formula & method & remark & result & measured \\
\hline
monolayer MoSSe (S side down) on Pb(111) & r2SCAN+rVV10 with HSE06 band edges & this method failed a lab check: a barrier's change between two contacts, against spectra & electron barrier 0.242 eV; hole barrier 1.71 eV & - \\
Ca$_2$ZnN$_2$(001) [I4/mmm] covered by Pt(100) [Fm-3m] & r2SCAN+rVV10 with HSE06 band edges & this method failed a lab check: a barrier's change between two metals on one substrate & electron barrier 0.930 eV; hole barrier 0.669 eV & - \\
Ag(001)/Ti-terminated PbTiO$_3$(100) interface & r2SCAN+rVV10 with HSE06 band edges & - & electron barrier 0.736 eV & - \\
SiO$_2$(101) [I-42d] covered by Al(111) [Fm-3m], coincidence cell 2 & r2SCAN+rVV10 with HSE06 band edges & this method failed a lab check: a barrier's change between two metals on one substrate & electron barrier 2.70 eV; hole barrier 5.13 eV & Al on SiO2 (amorphous): Schottky barrier for electrons = 3.2 eV (typical value) \\
Re on Si(111) & r2SCAN with HSE06 band edges & - & electron barrier 0.554 eV; hole barrier 0.565 eV & Re on Si: Schottky barrier for electrons = 0.75 eV (lightly doped n-type, diode saturation current) \\
Na/Ge(001) stack & r2SCAN with HSE06 band edges & this method failed a lab check: a barrier's change between two contacts on one III–V crystal; this method failed a lab check: a barrier's change between two nitrides or other such compounds on Si or Ge & electron barrier 0.477 eV; hole barrier 0.175 eV & - \\
GaN/Hf$_{0.3}$Si$_{0.7}$O$_2$ interface & r2SCAN with hybrid band edges & a learned potential made the glass; this method failed a lab check: barrier for electrons & electron barrier 3.22 eV & - \\
Os on CdTe(110) & r2SCAN with HSE06 band edges & this method failed a lab check: a barrier's change between two contacts on one III–V crystal; this method failed a lab check: a barrier's change between two nitrides or other such compounds on Si or Ge & electron barrier 0.0282 eV; hole barrier 1.21 eV & - \\
Ni(111) contact to 1L-MoS$_2$ & r2SCAN+rVV10 with HSE06 band edges & this method failed a lab check: a barrier's change between two contacts, against spectra & electron barrier 0.784 eV; hole barrier 1.29 eV & - \\
Rh$_2$O$_3$(001) [Pbcn] covered by Au(110) [Fm-3m] & r2SCAN+rVV10 with HSE06 band edges & this method failed a lab check: a barrier's change between two metals on one substrate & electron barrier 0.993 eV; hole barrier 1.57 eV & - \\
NdSe$_2$(100) [P2$_1$/c] covered by ZrSi$_2$(010) [Cmcm] & r2SCAN+rVV10 with HSE06 band edges & this method failed a lab check: a barrier's change between two metals on one substrate; 4f levels left out & electron barrier -0.252 eV; hole barrier 0.696 eV & - \\
CaS(100) [Fm-3m] covered by TiSi(110) [Pnma] & r2SCAN+rVV10 with HSE06 band edges & this method failed a lab check: a barrier's change between two metals on one substrate & electron barrier 1.17 eV; hole barrier 2.23 eV & - \\
Fm-3m Pd(100) on Fm-3m BaS(100) & r2SCAN+rVV10 with HSE06 band edges & this method failed a lab check: a barrier's change between two metals on one substrate & electron barrier 0.779 eV; hole barrier 2.29 eV & - \\
YSi/InAlP$_2$(001) stack & r2SCAN with HSE06 band edges & this method failed a lab check: a barrier's change between two contacts on one III–V crystal; this method failed a lab check: a barrier's change between two nitrides or other such compounds on Si or Ge & electron barrier 0.903 eV; hole barrier 1.33 eV & - \\
Mo(110)/ZrSiO$_4$(101) interface & r2SCAN+rVV10 with HSE06 band edges & - & electron barrier 2.23 eV & - \\
amorphous Al0.7B0.3N1 on GaN & r2SCAN with hybrid band edges & a learned potential made the glass; this method failed a lab check: barrier for electrons & electron barrier 1.55 eV & - \\